Formula & Symmetry & Case & Method & D$_{calc}$ [g/cm³] & E$_{coh}$ per atom [eV/atom] & Fermi-level density of states [per eV per atom] \\
\hline
NbScSe$_{2}$ & P6$_{3}$/mmc, hexagonal & no spin & r2SCAN meta-GGA & 6.55 & 5.07 & 0.47 \\